## BaSrBr2I2 (Imma)
TPSS results
remark: doubtful: it includes the strain energy of another functional's geometry
BaBrI–SrBrI mixing energy (P4/nmm endmembers as reference): 4.574 meV atom⁻¹

## Ba3SrBr4I4 (I4mm)
TPSS results
remark: doubtful: it includes the strain energy of another functional's geometry
BaBrI–SrBrI mixing energy (P4/nmm endmembers as reference): 3.061 meV atom⁻¹